Calculated properties

With HSE06, we obtain for polar orthorhombic HfO₂ (space group Pca2_1) with 6.25% of the cations replaced by Sr and 6.25% by Mo (σ = 0, single SQS configuration, Hf₂₈Sr₂Mo₂O₆₄) (remark: not checked against measurements; uncertain, as one strain is very soft) a VRH bulk modulus of 134 GPa and an isotropic aggregate shear modulus, (GV + GR)/2 of 83 GPa.

Calculations on an O atom (bonded to 2 In and 1 Zn; 3.37 Å from the defect) at an O vacancy holding one H (charge -1; as H on metal; the missing O was bonded to 2 In and 1 Ga; nearest metals In at 2.0 Å, In at 2.1 Å, Ga at 2.1 Å, Zn at 2.7 Å and Zn at 3.2 Å) in a-InGaZnO (In:Ga:Zn = 2:1:1) with HSE06 on r²SCAN geometries (remark: such values missed their lab check; a learned potential made the glass; it may ionize in a larger cell; metals trap two of the electrons, and in HSE06 such forms are almost never as stable as charge +1) yield a C_Q (e²qQ/h) of ¹⁷O of -5.22 MHz.

With r2SCAN, we obtain for a phosphorus-for-nitrogen substitution complexed with a manganese-for-gallium substitution in hexagonal GaN (charge +1, Cs but nearly C3v symmetry, local vibrational mode: the 3rd highest of 3, in a phonon gap) (remark: its lab check passed, but had no case like this) an ω_harm of 433 cm-1.

With r2SCAN, we obtain for an O atom (bonded to 1 In, 1 Ga and 2 Zn; 3.94 Å from the defect) at interstitial H (charge -1; as H on metal; nearest metals Ga at 1.6 Å, Ga at 2.7 Å, Zn at 2.7 Å, Zn at 3.0 Å and Zn at 3.3 Å) in a-InGaZnO (In:Ga:Zn = 1:2:1) (remark: not checked against measurements; a learned potential made the glass; usually not the lowest form at this charge; without the cell's charged background, about 0.2 eV higher per unit of positive charge; with the core hole its sign may differ) an initial-state chemical shift of the O 1s binding energy from its mean in the defect-free film of 0.01 eV and an initial-state O 1s core-level binding energy shift relative to the same atom in the defect-free structure of -0.12 eV.

With RPBE//rev-vdW-DF2, we obtain for the reaction 5/2 Al(C2H5)3(g) + 1/2 [RuF5]2(g) → Ru(s) + 5/2 Al(C2H5)2F(g) + 5/2 C2H4(g) + 5/2 HF(g) (remark: this method missed its lab check, putting depositions too far uphill) an electronic reaction energy ΔEr of -5.04 eV, a Gibbs free energy change at 200 °C for gaseous reactants and products each at 1 bar of -8.38 eV, a Gibbs free energy change at 300 °C for gaseous reactants and products each at 1 bar of -9.04 eV and a Gibbs free energy change at 400 °C for gaseous reactants and products each at 1 bar of -9.68 eV.

With PBEsol, we obtain for a 3-atom Re cluster on bare cubic TaN(100), distorted (remark: a soft, vacancy-free slab, unlike the real crystal; the same calculation in r2SCAN+rVV10 missed its lab check; reactions weren't searched for, so a lower one may exist) a relative energy of the surface-bond-cleaving geometry versus the lowest-lying intact geometry of -1.66 eV.

With r2SCAN, we obtain for a magnesium-for-silicon substitution complexed with a boron-for-carbon substitution in 4H-SiC (Si at the h site, C at the k site, total moment 2 μB for q = +1 and 1 μB for q = 0, metastable geometry for q = +1) (remark: one charge is never the lowest (negative U); such energies were too low in their lab check) a vertical emission energy for radiative electron capture at charge state +1 of 2.35 eV and a vertical optical transition energy for hole ionization at q = +1 of 0.25 eV.

Calculations on gaseous Cr(CO)4(N2) (name: tetracarbonyl(dinitrogen)chromium) with ωB97M-V//ωB97X-D3(BJ) (remark: not checked against measurements) yield an adiabatic electron affinity (EA_a) of 1.64 eV and a vertical detachment energy of the anion of 1.92 eV.

With HSE06, we obtain for substitutional zinc (Zn_Al) near the interface in an amorphous Al₂O₃-on-InGaZn₄O₇ stack, both layers amorphous (4-coordinated site (all O) in amorphous Al₂O₃, 0.1 Å away from interface 2) (remark: one site in one model) a net spin magnetic moment in charge state -1 of 0.00 μB, a Zn–O bond length, the shortest bond of the Zn atom, in charge state -1 of 1.857 Å and an intrinsic atomic orbital (IAO) partial charge of Zn in charge state -1 of 1.52 e.

Calculations on the gas-phase reaction VF4 → VF3 + F with a collision-limit estimate on CCSD(T)//PBE0-D3(BJ) (remark: not checked against measurements; the program warned about an electronic state) yield an upper limit of log10 k∞ (k∞ in s⁻¹) at 200 °C of -31.7, an upper limit of log10 k∞ (k∞ in s⁻¹) at 300 °C of -23.1 and an upper limit of log10 k∞ (k∞ in s⁻¹) at 400 °C of -17.1.

Calculations on an extra Co atom in amorphous Y2O3 (charge +1, Fermi level at mid-gap, mean over cells' lowest sites) with HSE06 on r²SCAN geometries (remark: not checked against measurements; a learned potential made the glass; the glass settled further in some cells) yield an insertion energy relative to an isolated Co atom of -3.30 eV.

Calculations on a regular Hf atom (as a self-trapping site) near the interface of amorphous HfO2 on amorphous In3GaZn2O8 (2.4 Å into the amorphous HfO2 from interface 1, at a site bonded to 6 O, Fermi level at the VBM of amorphous In3GaZn2O8) with r2SCAN (remark: one site in one model; not checked against measurements) yield a charge-state 0 formation energy measured from the as-built neutral site of 0.00 eV.

Calculations on the etch step (*O)SiF3 + NF3(g) → *ONF2 + SiF4(g) (NF3 breaking the last Si-O back bond; once the site has reacted with 1 HF) on amorphous SiO₂ surface with 4.1 fluorine atoms per square nanometer (reacting Si initially has nearest neighbors F at 1.56, 1.57 and 1.57 Å and O at 1.61 Å and loses its bond to the one at 1.61 Å, 1.45 nm² cell) with transition-state theory on r²SCAN+rVV10 (remark: this method missed its lab check on barriers; a lower path may exist; one patch of a glass that a learned potential made; one site of one small amorphous model; the surface is metastable, as it has a lower form) yield a common logarithm of the rate in s⁻¹ per empty site for crossing the barrier from the gas at 1 Torr and 25 °C of -27.2, a common logarithm of the rate in s⁻¹ per empty site for crossing the barrier from the gas at 1 Torr and 250 °C of -14.8, a common logarithm of the rate in s⁻¹ per empty site for crossing the barrier from the gas at 1 Torr and 600 °C of -8.1, a log10 of the rate constant in s⁻¹ for passage from the adsorbed state through the TS at 25 °C of -19.8 and a log10 of the rate constant in s⁻¹ for passage from the adsorbed state through the TS at 250 °C of -6.5.

With CCSD(T) with measured sublimation enthalpies, we obtain for the deposition of solid Rh from one Rh(CH₂CHCH₂)(CO)₂(g) and 3 NH₃(g), releasing 3 HCN(g), 2 CO(g) and 11/2 H₂(g) a ΔH_298K for the reaction of 5.27 eV.

Calculations on a sulfur-for-nitrogen substitution complexed with a hafnium-for-aluminum substitution in wurtzite AlN (charge 0, spin 1, about C3v symmetry, nucleus: Al with 4 N at 1.89 to 1.93 Å, 4.39 Å from the atom with the most spin) with HSE06 (remark: the isotropic part lacks core polarization) yield a ²⁷Al principal hyperfine constant Aii (smallest in magnitude) of -1.96 MHz, an intermediate-magnitude principal component of A(²⁷Al) of -1.96 MHz and a largest-magnitude principal component of A(²⁷Al) of -2.33 MHz.

Calculations on a Cl atom (bonded to Mo, and to Si of the surface; one of 2 alike) of intact adsorbed MoOCl4 on CoSi₂(111) without adsorbates, its outer trilayer consisting of one Co plane between two Si planes (at a coverage of 0.91/nm²) with RPBE ΔSCF on r²SCAN+rVV10 geometries (remark: not checked against measurements; partly dissociated, with a bond stretched by over 18%; at best metastable, as a reacted form is lower) yield a Cl 2p3/2 binding energy shift relative to Cl bonded to Mo in gas-phase MoOCl₄ (work function of the adsorbate-free surface added) of -1.89 eV.

Calculations on polar orthorhombic (Pca21) HfO2 with Sc on 6.25% of the cation sites and Mo on 3.12% of the cation sites (stress-free, one quasi-random Hf29Sc2MoO64 cell, single domain, axis 1 the long one and 3 along the polarization as counted from fluorite) with HSE06 (remark: not checked against measurements) yield a d33 of -1.9 pm/V, a d31 of -7.1 pm/V, a d32 of -1.8 pm/V, a d15 of -5.2 pm/V, a d24 of 5.6 pm/V and an effective piezoelectric coefficient d33,f of a clamped film along c of -3.96 pm/V.

With HSE06 on r²SCAN geometries, we obtain for an O atom (of a hydroxyl; neighbours Ga at 1.86 Å (which has 4 O), Zn at 1.97 Å (4 O); H at 0.986 Å; 0.99 Å from the defect) at interstitial H (charge +1; as a hydroxyl; nearest metals Ga at 2.4 Å, Zn at 2.4 Å, Ga at 2.7 Å, Ga at 2.7 Å and Zn at 2.9 Å) in amorphous Ga-Zn-O with Ga:Zn = 1:1 (remark: such values missed their lab check; a learned potential made the glass; includes a lasting rearrangement of the glass) a C_Q (e²qQ/h) of ¹⁷O of 7.37 MHz and an electric field gradient asymmetry parameter of 0.54.

Calculations on the reaction Si-O + NH3 → Si-NH2 + H-O of one molecule with one Si-O bond in amorphous Hf2Si2O5N2 (at one 1.65 Å bond picked as typical, with the attacked Si bonded to 2 O and 2 N, and the leaving O to 1 Si and 2 Hf at angles of 85° and 133° to the bond, before the molecule comes) with r²SCAN+rVV10 (remark: a learned potential made the glass) yield a net Bader charge of the silicon atom under attack of 3.14 e and an AIM charge on the departing oxygen atom of -1.48 e.

With RPBE on rescaled r²SCAN geometries, we obtain for a substrate-free layer, 0.48 nm thick, parallel to the (110) plane of ScAl (Pm3̄m) (number of atomic layers: 2, T: 300 K, transport axis: [001]) (remark: not checked against measurements) a ballistic-limit G/W of 3.73 G₀/nm, an area-specific ballistic conductance G_bal/A of 0.599 ×10¹⁵ S/m², a (G_bal/A)/(G_bal/A)_bulk of 1.58 and a fraction of bulk conductivity at the same constant scattering time of 1.50.

Calculations on gaseous RhCp(vtms)⁻ (doublet, rearranged, anion of: (cyclopentadienyl)(vinyltrimethylsilane)rhodium) with ωB97X-D3(BJ) yield a net atomic charge of rhodium in the Hirshfeld scheme of 0.20 e and a Hirshfeld spin population on the Rh atom of 0.81.

Calculations on Ga on Mo's site in 2H-MoTe2 (P63/mmc) with r²SCAN+rVV10 (remark: this charge state isn't settled) yield a nearest-neighbour distance dNN of Ga (neighbour: Te), charge +1 of 2.68 Å, a Ga off-site displacement, q = +1 of 1.06 Å, a nearest-neighbour distance dNN of Ga (neighbour: Te), charge 0 of 2.69 Å, a Ga off-site displacement, q = 0 of 0.49 Å, a nearest-neighbour distance dNN of Ga (neighbour: Te), charge -1 of 2.75 Å and a Ga off-site displacement, q = -1 of 0.09 Å.

Calculations on N on O's site next to N on O's site in monoclinic ZrO2 (P21/c) (charge +2, at a 3-fold site of O, C1 symmetry, atom: one of the defect's two N, with 1 N and 3 Zr as neighbours) with r2SCAN (remark: the ground state's spin is unsure) yield a largest eigenvalue of the on-site force-constant matrix (all other atoms held fixed) of 56.8 eV/Å², a middle eigenvalue of the on-site force-constant matrix with all other atoms held fixed of 11.5 eV/Å² and a lowest eigenvalue of the single-atom Hessian (all other atoms frozen) of 8.39 eV/Å².

With HSE06 on r²SCAN geometries, we obtain for an O atom (bonded to 2 Ga and 1 Zn; 3.46 Å from the defect) at interstitial H (charge -1; as H on metal; nearest metals Ga at 1.6 Å, Ga at 1.7 Å, Ga at 2.8 Å, Ga at 3.0 Å and Ga at 3.1 Å) in amorphous Ga-Zn-O with Ga:Zn = 5:1 (remark: such values missed their lab check; a learned potential made the glass; usually not the lowest form at this charge) a C_Q (e²qQ/h) of ¹⁷O of 5.98 MHz.

With DD-r²SCAN, we obtain for a copper-for-germanium substitution in rutile GeO₂ (P4₂/mnm) (μ_tot(q = -1) = 2 μB, μ_tot(q = -2) = 1 μB) (remark: from an extrapolated curve; such barriers missed their lab check, and real ones can be far lower) a classical barrier to electron trapping by the defect in charge state -1, from configuration-coordinate curves of 0.26 eV.

Calculations on the reaction TiCpCl3(g) + 15 AlH(CH3)2(g) → Al3Ti(s) + AlCp(g) + 10 Al(CH3)3(g) + AlCl3(g) + 15/2 H2(g) with ωB97M-V with measured sublimation enthalpies and rev-vdW-DF2's formation energy of the solid (remark: this method missed its lab check) yield a ΔH_298K for the reaction of -6.36 eV.

Calculations on a periodically ordered alloy containing 1 Bi_As per 8 As lattice sites in GaAs (F4̄3m) (Ga₈As₇Bi (F4̄3m), uncharged cell, pure shear stress on (111) along [112̄], other stresses zero) with HSE06 on r²SCAN geometries (remark: on a coarse k-mesh that may miss the band edges) yield an E_LUMO − E_HOMO at the r²SCAN σ_max (0 in case of carrier doping by the impurity) of 0.00 eV.

Calculations on inward diffusion of P at the Si-terminated C54-TiSi2(111) surface (axes a < b < c, 1.5 P atoms/nm², from its most stable site on the surface to that up to 2.15 Å deep) with RPBE on rescaled rev-vdW-DF2 geometries (remark: not checked against measurements; the clean surface is partly reconstructed; the saddle leads to a state with a displaced host atom) yield an overall activation energy (no ZPE) of 2.84 eV.

With r2SCAN, we obtain for an In atom (neighbours O at 2.03, 2.09, 2.10, 2.17 and 2.22 Å; nearest metal In at 3.14 Å; 2.25 Å from the defect) at an O vacancy with one H 2.9 Å away (charge 0; as H on metal; the missing O was bonded to 3 In and 1 Zn; the metals nearest to the vacant site are In at 2.1 Å, In at 2.2 Å, Zn at 2.3 Å, In at 2.3 Å and In at 3.6 Å) in a-InGaZnO (In:Ga:Zn = 4:1:1) (remark: not checked against measurements; a learned potential made the glass; it may ionize in a larger cell; this method's Ga and In couplings were 30 to 70% too small in two measured radicals; the isotropic part lacks core polarization; this form is never the stable one in HSE06) an A_iso(¹¹⁵In) of 270 MHz, a principal ¹¹⁵In hyperfine coupling constant of least magnitude of 257 MHz, an intermediate-magnitude principal value of the ¹¹⁵In hyperfine tensor of 259 MHz and a principal value of A(¹¹⁵In) with the largest magnitude of 293 MHz.

Calculations on the band of the torsion of OH bonded to Si (one mode per cell) at the reacting site before the step O-H* + O-MoO2Cl* → (O)2MoO2* + HCl (earlier: MoO2Cl2 binds at O-H and loses Cl as HCl) on OH/H-terminated Si(100)-(2×1) (one of each per dimer, all OH on the same side of the dimer row) (1.2 nm² surface cell) with rev-vdW-DF2 (remark: not checked against measurements) yield an IIR per cell (E ⊥ surface) of 1.0 km/mol.

Calculations on centrosymmetric orthorhombic (Pbcn) HfO₂ with Sc dopants on 3.12% and V dopants on 3.12% of the metal sites (σ = 0, single SQS configuration, Hf₃₀ScVO₆₄) with HSE06 on r²SCAN+rVV10 geometries (remark: not checked against measurements) yield a calculated band-gap energy (counting any defect levels) of 3.62 eV.

Calculations on isolated Ir adatom on an h-BN monolayer (no reaction with the surface) with rev-vdW-DF2 (remark: the same calculation in r2SCAN+rVV10 missed its lab check) yield an energy gain on adsorption of an isolated atom, E(slab) + E(free atom) − E(adatom/slab) of 1.32 eV.